When polar orthorhombic (Pca21) ZrO<sub>2</sub> with Mg on 6.25% of the cation sites and compensating vacancies on 3.12% of the O sites ((111) film, ε<sub>xx</sub> = ε<sub>yy</sub> = 0%, single SQS cell (Zr<sub>30</sub>Mg<sub>2</sub>O<sub>62</sub>)) is calculated with PBEsol (remark: not checked against measurements), the calculated energy band gap (counting any defect levels) is 3.68 eV. When rs-CaO (16-f.u. supercell, 2 Ca replaced with Ba) (one quasi-random cell, stress-free, space group Fmmm) is calculated with DD-PBE0 on r2SCAN+rVV10 geometries (remark: not checked against measurements), the calculated energy band gap is 5.53 eV. We ran r2SCAN+rVV10 on the noncentrosymmetric orthorhombic Pca2₁ polymorph of ZrO<sub>2</sub> (epitaxial constraint: polar phase (101), biaxial strain +1%, orientation chosen by lowest energy for this phase) (remark: not checked against measurements) and found that its calculated energy band gap is 4.37 eV. When two GaSe-type AlTe layers stacked antiparallel in the AbbA CbbC sequence (registry given bottom first, anions in caps) is calculated with HSE06 on r2SCAN+rVV10 geometries (remark: not checked against measurements), the calculated energy band gap is 2.02 eV. When anatase-type TiO<sub>2</sub> with Ti-site co-doping by 1 Y and 1 P per 16 formula units (unstressed, most stable arrangement identified, Pm space group) is calculated with LDA (remark: not checked against measurements), the calculated energy band gap is 2.10 eV. When wurtzite GaN with Sr on 16.7% of the cation sites and Sn on 16.7% of the cation sites (stress-free, one quasi-random Ga32Sr8Sn8N48 cell, lowest unconstrained path found for polarization reversal in 48 formula units) is calculated with HSE06 on r2SCAN+rVV10 geometries, the calculated energy band gap (at the transition state) is 1.26 eV. When wz-AlN:Sr,Ti with 12.5% Sr and 12.5% Ti as percentages of all cation sites (stress-free, Al<sub>36</sub>Sr<sub>6</sub>Ti<sub>6</sub>N<sub>48</sub> SQS supercell, one configuration) is calculated with LDA (remark: the same calculation in HSE06 missed its lab check), the calculated energy band gap (counting any defect levels) is 0.90 eV. We ran r2SCAN on Al<sub>0.75</sub>Sc<sub>0.25</sub>N in the sodium chloride structure with Ti occupying 8.33% of the cation positions and C occupying 8.33% of the anion positions (stress-free, Al<sub>32</sub>Sc<sub>12</sub>Ti<sub>4</sub>C<sub>4</sub>N<sub>44</sub> SQS supercell, one configuration) (remark: the same calculation in HSE06 missed its lab check) and found that its calculated energy band gap (counting any defect levels) is 1.04 eV. When the antipolar Pbca phase of ZrO<sub>2</sub> with Y and Mo substituted on 6.25% and 3.12% of the cation sites, respectively (stress-free, Zr<sub>29</sub>Y<sub>2</sub>MoO<sub>64</sub> SQS supercell, one configuration) is calculated with HSE06 on r2SCAN+rVV10 geometries (remark: not checked against measurements), the calculated energy band gap (counting any defect levels) is 3.28 eV. When SrZrO<sub>3</sub> perovskite (2 Ta_Zr + 1 Sr vacancy per 8 f.u.) (most stable configuration found, fully relaxed cell, P1 symmetry) is calculated with DD-PBE0 on r2SCAN+rVV10 geometries (remark: not checked against measurements), the calculated energy band gap is 5.34 eV. We ran LDA on polar orthorhombic (Pca21) Hf0.5Zr0.5O2 with Ba on 3.12% of the cation sites and compensating vacancies on 1.56% of the O sites (clamped to the polar phase's (001) plane at -1% biaxial strain, in its own lowest orientation, one quasi-random Zr16Hf15BaO63 cell) (remark: not checked against measurements) and found that its calculated energy band gap (counting any defect levels) is 3.84 eV. We ran HSE06 on wurtzite AlN with Ca on 25% of the cation sites and Sn on 25% of the cation sites (stress-free, one quasi-random Al24Ca12Sn12N48 cell) (remark: this method missed its lab check) and found that its calculated energy band gap (counting any defect levels) is 1.52 eV. We ran r2SCAN on zinc blende GaN co-doped with 12.5% Be and 12.5% Ti on the cation sites (stress-free, Ga<sub>36</sub>Be<sub>6</sub>Ti<sub>6</sub>N<sub>48</sub> SQS supercell, one configuration) (remark: the same calculation in HSE06 missed its lab check) and found that its calculated energy band gap (counting any defect levels) is 2.46 eV. We ran r2SCAN on rock-salt Al<sub>0.75</sub>Sc<sub>0.25</sub>N co-doped with 8.33 at.% Zn and 8.33 at.% Zr (cation basis) (stress-free, Al<sub>28</sub>Sc<sub>12</sub>Zr<sub>4</sub>Zn<sub>4</sub>N<sub>48</sub> SQS supercell, one configuration) (remark: the same calculation in HSE06 missed its lab check) and found that its calculated energy band gap (counting any defect levels) is 0.85 eV. We ran LDA on (Zn, W) co-doped layered hexagonal AlN with 12.5% Zn and 4.17% W on the cation sites, layers held flat (stress-free, Al<sub>40</sub>Zn<sub>6</sub>W<sub>2</sub>N<sub>48</sub> SQS supercell, one configuration) (remark: the same calculation in HSE06 missed its lab check) and found that its calculated energy band gap (counting any defect levels) is 0.19 eV. We ran LDA on rock salt GaN with Mg on 16.7% of the cation sites and Ge on 16.7% of the cation sites (stress-free, one quasi-random Ga32Mg8Ge8N48 cell) (remark: the same calculation in HSE06 missed its lab check) and found that its calculated energy band gap (counting any defect levels) is 0.88 eV. We ran HSE06 on r2SCAN+rVV10 geometries on an α-In2Se3-type monolayer of Ga2SeTe2 (Se-Ga-Te-Ga-Te from the bottom) (relaxed from a polar start, fourfold metal below and sixfold above) (remark: not checked against measurements; rough, as the gap is nearly or fully closed; the polar form is unstable; another form is lower than the polar one) and found that its calculated energy band gap is 0.14 eV. When zinc blende GaN co-doped with 16.7% Sr and 16.7% Ti on the cation sites (stress-free, Ga<sub>32</sub>Sr<sub>8</sub>Ti<sub>8</sub>N<sub>48</sub> SQS supercell, one configuration) is calculated with PBEsol (remark: the same calculation in HSE06 missed its lab check), the calculated energy band gap (counting any defect levels) is 1.45 eV. When H-MoSTe (Te/Mo/S, bottom to top) atop monolayer MoSe<sub>2</sub>, AbA BcB stacking (site letters run upward, cations lowercase and anions uppercase, layers constrained to equal in-plane lattice constants) is calculated with HSE06 on r2SCAN+rVV10 geometries (remark: not checked against measurements), the calculated energy band gap is 0.93 eV. When the tetragonal polymorph of Hf<sub>0.5</sub>Zr<sub>0.5</sub>O<sub>2</sub> (P42/nmc) with 6.25% of its cation sites taken by Zn and 6.25% by W (stress-free, Hf<sub>14</sub>Zr<sub>14</sub>Zn<sub>2</sub>W<sub>2</sub>O<sub>64</sub> SQS supercell, one configuration) is calculated with r2SCAN (remark: not checked against measurements; the tetragonal cell is distorted, and is tetragonal only on average), the calculated energy band gap (counting any defect levels) is 3.24 eV. When a perovskite BaZrO<sub>3</sub> supercell of 8 formula units with 1 Zr replaced by Mg and another 1 by W (lowest-energy arrangement identified, zero stress, space group C2/m) is calculated with HSE06 on r2SCAN+rVV10 geometries (remark: not checked against measurements; its symmetry isn't settled), the calculated energy band gap is 3.29 eV. We ran r2SCAN+rVV10 on La-doped Pbcn HfO<sub>2</sub> (6.25 cat.% La) with compensating O vacancies on 1.56% of O sites (polar-phase (111) in-plane lattice, ε<sub>∥</sub> = +1%, this phase in its lowest-energy epitaxial orientation, single quasirandom Hf<sub>30</sub>La<sub>2</sub>O<sub>63</sub> supercell) (remark: not checked against measurements) and found that its calculated energy band gap (counting any defect levels) is 3.96 eV. We ran HSE06 on r2SCAN+rVV10 geometries on polar orthorhombic (Pca21) HfO<sub>2</sub> with Ho on 6.25% of the cation sites and compensating vacancies on 1.56% of the O sites (σ = 0, Hf<sub>30</sub>Ho<sub>2</sub>O<sub>63</sub> SQS (one configuration), homogeneous P reversal through P4_2/nmc) (remark: the tetragonal structure is distorted; 4f levels left out) and found that its calculated energy band gap (at the transition state) is 5.50 eV. We ran r2SCAN on non-polar orthorhombic (Pbcn) HfO2 with Be on 3.12% of the cation sites and compensating vacancies on 1.56% of the O sites (clamped to the polar phase's (111) plane at +2% biaxial strain, in its own lowest orientation, one quasi-random Hf31BeO63 cell) (remark: not checked against measurements) and found that its calculated energy band gap (counting any defect levels) is 4.74 eV. We ran r2SCAN on the tetragonal polymorph of ZrO<sub>2</sub> (P42/nmc) with 6.25% of its cation sites taken by Sc and 3.12% by W (stress-free, Zr<sub>29</sub>Sc<sub>2</sub>WO<sub>64</sub> SQS supercell, one configuration) (remark: not checked against measurements) and found that its calculated energy band gap (counting any defect levels) is 3.47 eV. When cation-anion co-doped ZrO<sub>2</sub> (La on 6.25% of metal sites, H on 3.12% of anion sites) in the antipolar orthorhombic Pbca phase (stress-free, Zr<sub>30</sub>La<sub>2</sub>O<sub>62</sub>H<sub>2</sub> SQS supercell, one configuration) is calculated with LDA (remark: not checked against measurements), the calculated energy band gap (counting any defect levels) is 3.62 eV. We ran HSE06 on Sr/Nb co-substituted Pca2₁ ZrO<sub>2</sub> (Sr on 3.12% of cation sites, Nb on 6.25% of cation sites) (stress-free, Zr<sub>29</sub>Nb<sub>2</sub>SrO<sub>64</sub> SQS supercell, one configuration) (remark: not checked against measurements) and found that its calculated energy band gap (counting any defect levels) is 4.74 eV. We ran DD-PBE0 on r2SCAN+rVV10 geometries on anatase-type TiO<sub>2</sub> with Ti-site co-doping by 3 Ta and 1 Li per 16 formula units (Pmm2 symmetry, lowest in energy of the configurations tested, relaxed at zero stress) (remark: not checked against measurements) and found that its calculated energy band gap is 3.60 eV. We ran PBEsol on the antipolar Pbca phase of ZrO<sub>2</sub> with Ca and Nb substituted on 3.12% and 6.25% of the cation sites, respectively (stress-free, Zr<sub>29</sub>Nb<sub>2</sub>CaO<sub>64</sub> SQS supercell, one configuration) (remark: not checked against measurements) and found that its calculated energy band gap (counting any defect levels) is 3.18 eV. When zinc blende AlN co-doped with 4.17% Mg and 4.17% Ge on the cation sites (stress-free, Al<sub>44</sub>Mg<sub>2</sub>Ge<sub>2</sub>N<sub>48</sub> SQS supercell, one configuration) is calculated with LDA (remark: the same calculation in HSE06 missed its lab check), the calculated energy band gap (counting any defect levels) is 2.30 eV. We ran HSE06 on r2SCAN+rVV10 geometries on polar Pca2₁ HfO<sub>2</sub> with anion-site N at 3.12% and charge-compensating O vacancies at 1.56% of the O sites (Hf<sub>32</sub>O<sub>61</sub>N<sub>2</sub> cell, energetically most favorable orientation of this phase when held to the polar phase's (111) plane at +2% equibiaxial strain) (remark: not checked against measurements) and found that its calculated energy band gap (counting any defect levels) is 4.78 eV. When a bilayer of GaSe-type GaInS2 (S-In-Ga-S from the bottom) on ZrS2 in AbC BccB stacking (sites lettered from the bottom, anions in capitals, strained to a common lattice) is calculated with rev-vdW-DF2 (remark: not checked against measurements), the calculated energy band gap is 1.15 eV.